DFT results

Q: What does r2SCAN give for HfMo₂ (Fd-3m, no. 227)?
A: The near-Fermi-level density of states (DOS, window half-width ≈ 0.4 eV) is 0.532 states/eV per atom.

Task: estimate the OFR2 result for Ti₂S₂SeTe (Pm, no. 6).
Answer: near-Fermi-level density of states (DOS, window half-width ≈ 0.4 eV) 0.600 states/eV per atom

Q: What does HSE06 give for a (110) slab of K₂NiF₆ (Fm-3m, no. 225) (11.4 Å slab)?
A: The theoretical band gap Eg is 4.47 eV.

Task: estimate the HSE06 result for V₃Cr₄ (R-3, no. 148).
Answer: near-Fermi-level density of states (DOS, window half-width ≈ 0.4 eV) 0.626 states/eV per atom

Task: estimate the r2SCAN result for neutral Sb on the P site (site 1 of 2) in Al₆P₂As₃Sb (Pm, no. 6) (72-atom simulation cell, with respect to the elemental phases).
Answer: formation energy E_f 1.12 eV

Task: estimate the SevenNet-0 (machine-learned potential) result for neutral Sn on the Co site (9-fold site) in HfCoSn (P-62c, no. 190) (36-atom simulation cell, with respect to the elemental phases).
Answer: formation energy E_f 2.85 eV

Task: estimate the r2SCAN+D3(BJ) result for the (001) surface of SnGeO4 (C2/m) (14.8 Å film).
Answer: EA 5.59 eV

Q: What does GLLB-SC give for a (001) slab of LiCaAs (Pnma, no. 62) (3.9 Å slab)?
A: The theoretical band gap Eg is 3.02 eV.

Q: What does HISS give for a (010) slab of Li₂BrI (Cm, no. 8) (8.6 Å slab)?
A: The IP is 7.70 eV.

Q: What does r2SCAN give for a (100) slab of CoPd₂ (C2/m, no. 12) (4.8 Å slab)?
A: The near-Fermi-level density of states (DOS, window half-width ≈ 0.2 eV) is 0.791 states/eV per atom, the degree of spin polarisation around EF is -61.34 % and the maximum spin magnetic moment on a single atom is 2.256 μ_B.

Q: What does PBEsol give for Sc₂InN₃ (P4/nmm, no. 129)?
A: The formation enthalpy is -1.32 eV per atom.

Q: What does SOGGA give for the (001) surface of NiBi2O6 (P42/mnm) (14.7 Å film) (remark: doubtful: it includes the strain energy of another functional's geometry)?
A: The surface energy per unit area is 1.11 J/m^2.

Q: What does PET-OMat-S (machine-learned potential) give for a neutral Cd vacancy in MgCdSeTe (Cc, no. 9) (32-atom simulation cell, with respect to the elemental phases)?
A: The formation energy E_f is 2.71 eV.

Q: What does r2SCAN+rVV10 give for Cr-site Ti in CrCuAl₂ (P4/mmm, no. 123) (substituted fraction x = 1/8)?
A: The near-Fermi-level density of states (DOS, window half-width ≈ 0.4 eV) is 0.464 states/eV per atom, the degree of spin polarisation around EF is 2.72 %, the total spin magnetic moment of the cell is 17.15 μ_B and the maximum spin magnetic moment on a single atom is 2.831 μ_B.

Q: What does PBEsol+SOC give for Ti-site Hf (14-fold site) in Ti₄Ru₅Al (P4/mmm, no. 123) (doped with 25% hafnium)?
A: The near-Fermi-level density of states (DOS, window half-width ≈ 0.4 eV) is 0.308 states/eV per atom.

Q: What does r2SCAN give for Sc substituting for Hf in HfO2 (Pca21) (1 in 8)?
A: The total spin magnetic moment of the cell is 0.992 μ_B and the maximum spin magnetic moment on a single atom is 0.483 μ_B.

Q: What does rVV10 give for a neutral Sb vacancy (site 3 of 4) in Sb₈Se₃ (C2/m, no. 12) (periodic cell with 44 atoms)?
A: The near-Fermi-level density of states (DOS, window half-width ≈ 0.4 eV) is 0.280 states/eV per atom.

Q: What does r2SCAN give for Ta-site Cd in TaAs (I4₁md, no. 109) (doped with 10% cadmium)?
A: The lattice parameter along the a axis is 3.470 Å, the c lattice constant is 11.81 Å, the average distance from the impurity site to the 6 nearest atoms is 2.720 Å and the atomic volume change ΔΩ/Ω0 is 2.444 %.

Q: What does PBEsol give for a (010) slab of InGaAl₃Sb₅ (Imm2, no. 44) (8.8 Å slab)?
A: The surface energy per unit area is 0.57 J/m^2.

Task: estimate the PET-OMat-S (machine-learned potential) result for Te-site I (site 5 of 6) in Cd₃Zn₅Te₈ (Pmm2, no. 25) (substituted fraction x = 1/16).
Answer: ΔE_sub 0.33 eV

Task: estimate the LDA result for a sheet of SnGeSSe₃ (P2₁/m, no. 11) (1-layer-thick film).
Answer: formation enthalpy -0.22 eV per atom

Q: What does r2SCAN give for a (100) slab of Mg₂IrZn₂ (C2/c, no. 15) (9.1 Å slab)?
A: The surface energy per unit area is 1.00 J/m^2.

Q: What does AM05 give for Zr₃Ge (I-4, no. 82)?
A: The near-Fermi-level density of states (DOS, window half-width ≈ 0.4 eV) is 0.995 states/eV per atom.

Task: estimate the PBEsol result for the (100) surface of Ca2B2SiO7 (P-421m) (7.1 Å film).
Answer: surface energy per unit area 0.89 J/m^2